Calculated properties

According to PBEsol, diffusion of Co along the Cu(111)–β-Si3N4(0001) coincidence boundary (9:1 surface unit cells, twist angle 0°, in-plane strain in Si3N4 of -0.3% and -0.3%) (remark: the same calculation in r2SCAN missed its lab check; an idealized interface) has a migration energy of the substitutional cobalt–copper vacancy complex along [-101] of 1.53 eV, a migration energy of the substitutional cobalt–copper vacancy complex along [1-21] of 1.53 eV, a barrier to cobalt migration by an interstitial or interstitialcy mechanism along [-101] of 2.15 eV and a barrier to cobalt migration by an interstitial or interstitialcy mechanism along [1-21] of 2.15 eV.